First-principles data

[r²SCAN+U+rVV10] Mn3F8 (space group Cc): hole mass (at 4° from a) = 5.8 m_e, hole mass (along b) = 18 m_e
[DFT (r2SCAN)] FeNiRh2 (space group I-4m2): reflectance (450 nm) = 67 %, reflectance (550 nm) = 70 %, reflectance (633 nm) = 71 %, reflectance (650 nm) = 71 %
[DFT (r2SCAN)] Fe4HfB4 (space group P4_2/nmc): resistivity times mean free path along worst axis = 55.7 ×10⁻¹⁶ Ω m²
[DFT (r2SCAN)] Sn4Cu3MgSr2 (space group P-4m2): plasma frequency = 4.69 eV, rms Fermi velocity = 7.35 ×10⁵ m/s, resistivity times mean free path = 17.1 ×10⁻¹⁶ Ω m², lowest plasma frequency = 3.50 eV, highest plasma frequency = 5.18 eV, resistivity times mean free path along best axis = 14.0 ×10⁻¹⁶ Ω m²
[r²SCAN+rVV10] ZrY2Sb3 (space group I4/mmm): states at Fermi level with spin-orbit coupling = 0.34 per eV per atom
[DFT (r2SCAN)] TaHfSi (space group I4/mmm): states at Fermi level with spin-orbit coupling = 0.40 per eV per atom, cohesive energy with spin-orbit coupling = 6.77 eV/atom
[DFT (r2SCAN)] AgRhF6 (space group P-1): formation energy = -1.59 eV/atom
[r²SCAN shifted to the HSE06 gap+SOC] La2PbBr2 (space group R-3m): refractive index at 589 nm (across c) = 2.24, refractive index at 589 nm (along c) = 3.14
[DFT (r2SCAN)] ZnIr3Ti4 (space group Fmmm): plasma frequency = 3.58 eV, rms Fermi velocity = 2.99 ×10⁵ m/s, resistivity times mean free path = 12.5 ×10⁻¹⁶ Ω m², lowest plasma frequency = 3.14 eV, highest plasma frequency = 3.80 eV, resistivity times mean free path along best axis = 10.9 ×10⁻¹⁶ Ω m²
[DFT (r2SCAN)] Ti3Mo2Pt (space group P4/mmm): mean Bader charge (Ti) = 1.23 e, mean Bader charge (Mo) = -1.04 e, mean Bader charge (Pt) = -1.62 e
[r²SCAN+U] InFeNa2O4 (space group P2/m): hole mass (along b) = 0.64 m_e
[DFT (r2SCAN)] Ag2Y2GeSi (space group P-6m2): mean Bader basin volume (Y) = 16.0 Å³, mean Bader basin volume (Ag) = 22.3 Å³, mean Bader basin volume (Ge) = 24.9 Å³, mean Bader basin volume (Si) = 24.4 Å³
[r²SCAN+U] PuLaCs2O6 (space group Fm-3m): field gradient Vzz (Cs) = 0.00 ×10²¹ V/m², field gradient Vzz (La) = -0.03 ×10²¹ V/m², field gradient's asymmetry (La) = 0.00, quadrupole coupling size (La) = 0.150 MHz, highest NQR line (La) = 0.032 MHz, field gradient Vzz (Pu) = 0.00 ×10²¹ V/m²
[DFT (r2SCAN)] Bi3Sc5 (space group P6_3/mcm): states at the Fermi level per eV per atom of its element (Sc 3d) = 0.87, states at the Fermi level per eV per atom of its element (Bi 6s) = 0.004, states at the Fermi level per eV per atom of its element (Bi 6p) = 0.052
[hybrid DFT (HSE06)] Cr2Na2O7 (space group P-1): computed least direct gap = 4.10 eV, computed band gap with spin-orbit coupling = 4.01 eV
[r²SCAN+rVV10] KCs2At3 (space group P-3m1): distance to the next valence band = 0.00 eV
[r²SCAN+rVV10] BiDyNa2Se4 (space group P2/m): mean Bader charge (Na) = 0.86 e, mean Bader charge (Dy) = 1.89 e, mean Bader charge (Bi) = 1.21 e, mean Bader charge (Se) = -1.20 e
[r²SCAN+rVV10] La4PTe3 (space group R-3m): colour CIELAB (L*) = 49, colour CIELAB (a*) = -3, colour CIELAB (b*) = -10, colour CIELAB (C*) = 11
[DFT (r2SCAN)] Y3Se2S (space group Immm): elastic constant (C11) = 135 GPa, elastic constant (C12) = 28.2 GPa, elastic constant (C13) = 89.6 GPa, elastic constant (C22) = 215 GPa, elastic constant (C23) = 32.7 GPa, elastic constant (C33) = 132 GPa
[r²SCAN+rVV10] BeAsBr (space group Cmcm): energy above hull = 26 meV/atom, cohesive energy = 3.47 eV/atom, density = 4.16 g/cm³
[r²SCAN+rVV10] VNb2TaTe8 (space group R3m): volume = 27.2 Å³/atom
[DFT (r2SCAN)] Y5InGa2 (space group I4/mcm): resistivity times mean free path along worst axis = 79.6 ×10⁻¹⁶ Ω m², spin polarisation of current = -11 %
[DFT (r2SCAN)] Y5Ge3 (space group I4/mcm): states at the Fermi level = 0.66 per eV per atom
[DFT (r2SCAN)] CrMo4 (space group I4/m): elastic constant (C11) = 401 GPa, elastic constant (C12) = 161 GPa, elastic constant (C13) = 114 GPa, elastic constant (C33) = 444 GPa, elastic constant (C44) = 96.2 GPa, elastic constant (C66) = 137 GPa
[r²SCAN+rVV10] Tl2CsSbCl6 (space group R3): band centre from the valence band top (filled shells, Sb 5s) = -7.09 eV, electrons per atom (filled shells, Sb 5p) = 1.9, electrons per atom (filled shells, Cl 3p) = 5.5, band centre from the valence band top (filled shells, Cl 3p) = -2.08 eV
[r²SCAN shifted to the HSE06 gap] RhNaSeS (space group R3m): computed onset above band gap = 0.20 eV, onset of direct absorption at 10 per μm = 2.27 eV, direct absorption at 589 nm = 4.5 per μm, efficiency of an ideal solar cell 0.5 μm thick by direct absorption = 20.5 %
[DFT (r2SCAN)] VUC2 (space group Pnma): field gradient Vzz (V) = 2.81 ×10²¹ V/m², field gradient's asymmetry (V) = 0.62, quadrupole coupling size (V) = 3.53 MHz, highest NQR line (V) = 0.726 MHz
[DFT (r2SCAN)] Pb3FeLa5 (space group P6_3/mcm): formation energy = -0.52 eV/atom
[DFT (r2SCAN)] Rh5BaP2 (space group Immm): resistivity times mean free path along worst axis = 23.7 ×10⁻¹⁶ Ω m²
[r²SCAN+U shifted to the HSE06 gap] CeP5O14 (space group P1): onset of direct absorption at 1 per μm = 7.00 eV, computed onset above band gap = 2.24 eV, onset of direct absorption at 10 per μm = 10.19 eV, direct absorption at 589 nm = 0.00 per μm, efficiency of an ideal solar cell 0.5 μm thick by direct absorption = 0.0 %
[r²SCAN+rVV10] C11H11AgN2O3S (space group P-1): shear modulus = 6.6 GPa, Young's modulus = 17.8 GPa, Poisson ratio = 0.35, density = 2.12 g/cm³, hydrostatic bulk modulus = 16.5 GPa, universal anisotropy index = 9.8
[DFT (r2SCAN)] Zr4AsN2S (space group P-6m2): mean Bader charge (Zr) = 1.72 e, mean Bader charge (As) = -1.47 e, mean Bader charge (N) = -1.98 e, mean Bader charge (S) = -1.46 e